Computed values

(213̄1) twin in hcp Ru doped with Mo at the boundary, substituting on the most open Ru site, one solute atom per 0.93 nm² / r2SCAN (remark: this method missed its lab check) / segregation energy from a substitutional site in bulk Ru (negative if bound) -0.33 eV
a single Ir adatom at a B step (with a triangular microfacet), with Mn in every second site of its edge, of Ir(111) / r2SCAN+rVV10 (remark: this method missed its lab check on barriers; the adatom is metastable, as it's lower once it enters or rearranges the surface; the added element's arrangement is assumed) / hopping barrier on the upper terrace 0.351 eV / hopping barrier along the step's foot 0.775 eV / barrier for descending the step by a hop, from its upper edge 1.094 eV / Ehrlich-Schwoebel barrier by a hop (descent saddle less terrace saddle) 0.468 eV / barrier for descending the step by exchange, from its upper edge 0.317 eV / Ehrlich-Schwoebel barrier by exchange (descent saddle less terrace saddle) -0.309 eV
gaseous Mo(OMe)3⁺, singlet, cation of: trimethoxomolybdenum / ωB97X-D3(BJ) (remark: a ground state's spin is unsure) / zero-point energy 3.446 eV
Si(100)-(2×1) passivated with one H per dimer atom (two per dimer), etch step (*Si)2(*SiH)SiH + H2O(g) + NH3(g) → (*Si)2(*SiH)Si(OH) + H2(g) + NH3(g) (H2O replacing H, with NH3 as the proton's relay), 1.18 nm² cell / ωB97M-V//r2SCAN+rVV10 with a CCSD(T) cluster correction (remark: not checked against measurements) / co-adsorption energy of both molecules before reaction (negative if bound) -0.67 eV / reaction energy (from the separated reactants to the separated products) -0.52 eV / reaction energy (from the separated reactants to the adsorbed products, before desorption) -0.98 eV / desorption energy of both gaseous products 0.46 eV